Calculated properties

m-zirconium oxide, substitutional Al on the Zr site complexed with substitutional Y on the Zr site, charge -1, spin 1/2, about C1 symmetry, nucleus: Al with 6 O at 1.86 to 2.12 Å, part of the defect, 1.89 Å from the atom with the most spin
functional: r²SCAN on HSE06 geometries
remark: this charge is never the stable one
²⁷Al quadrupolar coupling constant: -3.05 MHz
local spin population from Voronoi analysis: -0.005 electrons